HISS gives Zn substituting for Al near the a-Al2O3/a-InGa3Zn2O8 interface (layer: amorphous Al2O3, distance from interface 2: 4.8 Å, bonded atoms: 5 O) (remark: one site in one model; shallow levels aren't counted; a stable charge may be missing) a lowest-formation-energy charge state across the whole amorphous InGa3Zn2O8 band gap of -1 e.